Calculated properties

Within HSE06 (partly with r2SCAN force constants) + T-matrix and Boltzmann transport, phosphorus at the nitrogen position in beta-trisilicon tetranitride (6h N site, charge +1, 1 unpaired electron, no free-carrier scattering, 1e20 defects/cm³, averaged over directions) (remark: the same calculation in r2SCAN missed its lab check on dopants that give free carriers; the defect's scattering is probably a little low; leaves out scattering by the defect's spin or reorientation; this method makes the pure crystal's conductivity far too high) is found to have a kL (T = 200 K) of 101 W/m-K, a kL (T = 400 K) of 61.7 W/m-K and a kL (T = 600 K) of 45.6 W/m-K.